First-principles data

r2SCAN run on Pt8Zn3 in C2/m finished: average distance from Pt to its 12 nearest neighbors = 2.764 Å
PBEsol run on CoFe5Ni5Pt in Cm, #8 finished: average distance from Pt to its 12 nearest neighbors = 2.553 Å, average distance from Co to its 12 nearest neighbors = 2.518 Å